According to r2SCAN+rVV10 with HSE06 band edges, Pm-3m YbPd(111) on P-3m1 Ge2Sb2Te5(0001) (remark: this method failed a lab check: a barrier's change between two metals on one substrate) has an electron barrier of 0.13 eV and a hole barrier of 0.20 eV. According to HSE06+SOC, In0.9375Al0.0625As0.5625P0.4375/InAs0.1875P0.8125 on InP(110) has an electron barrier from the first layer into the second of 0.064 eV, a hole barrier from the first layer into the second of 0.197 eV, a calculated first layer's gap of 0.919 eV and a calculated second layer's gap of 1.180 eV. According to r2SCAN+rVV10, Ag(111) on Ta2C(01−11) (anti-CdI2 structure) has a work of separation of 2.37 J/m², a work of adhesion (at most twice the metal's surface energy) of 2.37 J/m², a contact angle of 24 degrees and a spacing of 2.30 Å. At the dielectric-dependent PBE0 level, the Al<sub>2</sub>Si<sub>2</sub>O<sub>7</sub>/single-layer MoSe<sub>2</sub> interface (remark: a learned potential made the glass; this method failed its lab check) shows a calculated insulator gap of 8.554 eV. At the r2SCAN+rVV10 level, bilayer NaNbCl6 (remark: this method failed a lab check: normal stiffness) shows a normal stiffness of 32.0 GPa/nm. At the r2SCAN+rVV10 with HSE06 band edges level, Co<sub>2</sub>Si(101) on La<sub>2</sub>Si<sub>2</sub>O<sub>7</sub>(001) (remark: this method failed a lab check: a barrier's change between two metals on one substrate) shows an electron barrier of 2.82 eV and a hole barrier of 4.13 eV. At the r2SCAN+rVV10 with HSE06 band edges level, the CoSi<sub>2</sub>(111)/single-layer PdS<sub>2</sub> contact (remark: the sheet didn't stay whole; this method failed a lab check: a barrier's change between two contacts, against spectra) shows an electron barrier of 0.781 eV and a hole barrier of 1.456 eV. At the r2SCAN+rVV10 level, a film of Ca<sub>3</sub>V<sub>2</sub>O<sub>8</sub>(100) on K<sub>2</sub>HgO<sub>2</sub>(110) shows a work of separation of 0.82 J/m², a shortest distance across of 2.26 Å and an interface dipole of 0.97 eV. At the r2SCAN+rVV10 level, a film of NbSb<sub>2</sub>(20-1) on CuMnAs(001) shows a work of separation of 2.27 J/m², a shortest distance across of 2.52 Å and a contact potential of 0.09 eV. At the r2SCAN+rVV10 level, the Sb(0001)/single-layer WSe<sub>2</sub> contact shows a unrelaxed work of separation of 0.258 J/m², a spacing of 3.535 Å, a work function of the contact of 4.209 eV and a change of vacuum level on adding the sheet of -0.090 eV. According to r2SCAN+rVV10, a film of ErSb(100) on La<sub>2</sub>Zr<sub>2</sub>O<sub>7</sub>(110) (remark: this method failed a lab check: work of separation) has a work of separation of 0.74 J/m². At the r²SCAN level, a NiB/O-terminated diamond(111) Schottky contact shows an interface energy of -3.91 J/m². According to r2SCAN with hybrid band edges, the Hf<sub>0.9</sub>Pr<sub>0.1</sub>O<sub>1.95</sub>/GaN interface (remark: a learned potential made the glass; 4f levels left out) has a hole barrier of 1.007 eV. According to r2SCAN+rVV10 with HSE06 band edges, Pd<sub>2</sub>Ge(10-10) on HfS<sub>3</sub>(001) (remark: this method failed a lab check: a barrier's change between two metals on one substrate) has an electron barrier of 0.73 eV and a hole barrier of 1.20 eV. At the r²SCAN level, an Ir<sub>3</sub>Sc/HfSiO<sub>4</sub> gate stack (remark: a learned potential made the glass) shows a work function of the parted electrode of 3.104 eV and a unrelaxed work of separation of 1.858 J/m². According to r²SCAN, a Hf<sub>2</sub>Au/Si(110) Schottky contact has an interface energy of 0.58 J/m².